Task: estimate the DFT (r2SCAN) result for the point defect Zr_Hf in HfCo₄Al₃ in P4/mmm, No. 123 (1 in 4).
Answer: lattice constant a 4.139 Å, lattice constant c 5.832 Å, mean distance from the doped site to its 8 nearest neighbours 2.583 Å and change in volume per atom 0.288 %

Q: What does DFT (r2SCAN) give for Sc₄PdAg₃ in P4/mmm, No. 123?
A: The lattice constant a is 3.366 Å, the lattice constant c is 13.69 Å, the density is 6.531 g/cm³, the mean distance to the nearest neighbour is 2.916 Å and the shortest distance between two atoms is 2.870 Å.

Task: estimate the DFT (r2SCAN) result for the point defect N_O in Cu₂CdO₄ in I4₁/a, No. 88 (1 in 16).
Answer: lattice constant a 5.658 Å, lattice constant c 9.358 Å, mean distance from the doped site to its 2 nearest neighbours 1.822 Å and change in volume per atom 0.396 %

Q: What does DFT (r2SCAN) give for the point defect Ge_Bi in Pd₅BiSe in P4/mmm, No. 123 (1 in 4)?
A: The lattice constant a is 4.183 Å, the lattice constant c is 6.864 Å, the mean distance from the doped site to its 12 nearest neighbours is 2.807 Å and the change in volume per atom is -2.024 %.

Task: estimate the DFT (r2SCAN) result for the point defect P_C in VMoC in Pca2₁, No. 29 (1 in 8).
Answer: lattice constant a 5.978 Å, lattice constant b 4.623 Å, lattice constant c 5.220 Å, mean distance from the doped site to its 6 nearest neighbours 2.268 Å and change in volume per atom 3.769 %

Q: What does DFT (r2SCAN) give for the point defect Cd_Tl (next to 3 F and 3 O) in Tl₃TeO₃F₃ in R3, No. 146 (1 in 9)?
A: The lattice constant a is 6.129 Å, the lattice constant c is 16.94 Å, the mean distance from the doped site to its 6 nearest neighbours is 2.260 Å and the change in volume per atom is -3.936 %.

Task: estimate the DFT (r2SCAN) result for the point defect Bi_Ge (site 1 of 2) in Ag₄CdGe₂S₇ in Cc, No. 9 (1 in 4).
Answer: lattice constant a 18.13 Å, lattice constant b 6.856 Å, lattice constant c 10.52 Å, mean distance from the doped site to its 4 nearest neighbours 2.655 Å and change in volume per atom 2.812 %

Task: estimate the r2SCAN+D3(BJ) result for the point defect Mg_Cu in orthorhombic CuGeO₃ (25% Mg) (remark: not the ground state).
Answer: lattice constant a 8.309 Å, lattice constant b 2.947 Å, lattice constant c 4.775 Å, mean distance from the doped site to its 4 nearest neighbours 1.972 Å and change in volume per atom -0.669 %